We ran MACE-MPA-0 (machine-learned potential) on Sc2Rh4ZnGa [P4/mmm] and found that its elastic constant C44 is 87.58 GPa, its Poisson's ratio (Hill average) is 0.311, its longitudinal speed of sound in a polycrystal is 5.450 km/s, its transverse speed of sound in a polycrystal is 2.855 km/s and its elastic Debye temperature is 384.1 K.
We ran PET-OMat-S (machine-learned potential) on Ni2CuGa [I-4m2] and found that its elastic constant C44 is 81.24 GPa, its Poisson's ratio (Hill average) is 0.354, its longitudinal speed of sound in a polycrystal is 5.082 km/s, its transverse speed of sound in a polycrystal is 2.418 km/s and its elastic Debye temperature is 356.3 K.
We ran HSE06 on MgLaYAl [F-43m] and found that its elastic constant C44 is 55.81 GPa, its Poisson's ratio (Hill average) is 0.210, its longitudinal speed of sound in a polycrystal is 4.789 km/s, its transverse speed of sound in a polycrystal is 2.902 km/s and its elastic Debye temperature is 318.3 K.
Experimentally, CaWO4 (I41/a) has a C44 of 34 GPa (single crystal, 293 K), a Poisson's ratio of 0.299 (tetragonal, 293 K, Hill average of single-crystal elastic constants), a longitudinal speed of sound of 4.697 km/s (tetragonal, 293 K, Hill average of single-crystal elastic constants), a transverse speed of sound of 2.472 km/s (tetragonal, 293 K, Hill average of single-crystal elastic constants) and a Debye temperature of 349.5 K (tetragonal, 293 K, from elastic constants, Hill average of measured adiabatic single-crystal elastic constants). When tetragonal CaWO4 is calculated with PET-OMAD-S (machine-learned potential), the elastic constant C44 is 28.22 GPa, the Poisson's ratio (Hill average) is 0.348, the longitudinal speed of sound in a polycrystal is 4.367 km/s, the transverse speed of sound in a polycrystal is 2.108 km/s and the elastic Debye temperature is 301.5 K.
When Au2Cu3In [P-6m2] is calculated with SevenNet-l3i5 (machine-learned potential), the elastic constant C44 is 14.99 GPa, the Poisson's ratio (Hill average) is 0.449, the longitudinal speed of sound in a polycrystal is 3.275 km/s, the transverse speed of sound in a polycrystal is 0.993 km/s and the elastic Debye temperature is 133.0 K.
When W3Mo5 [P4mm] is calculated with PET-MAD-S 1.6 (machine-learned potential), the elastic constant C44 is 102.7 GPa, the Poisson's ratio (Hill average) is 0.279, the longitudinal speed of sound in a polycrystal is 5.036 km/s, the transverse speed of sound in a polycrystal is 2.789 km/s and the elastic Debye temperature is 368.1 K.
When NaAlBiH [P63mc] is calculated with PET-OMat-S (machine-learned potential), the elastic constant C44 is 8.22 GPa, the Poisson's ratio (Hill average) is 0.287, the longitudinal speed of sound in a polycrystal is 2.775 km/s, the transverse speed of sound in a polycrystal is 1.516 km/s and the elastic Debye temperature is 173.6 K.
When Cd2Hg2SeTe3 [R3m] is calculated with PBEsol, the elastic constant C44 is 12.39 GPa, the Poisson's ratio (Hill average) is 0.355, the longitudinal speed of sound in a polycrystal is 3.007 km/s, the transverse speed of sound in a polycrystal is 1.427 km/s and the elastic Debye temperature is 149.3 K.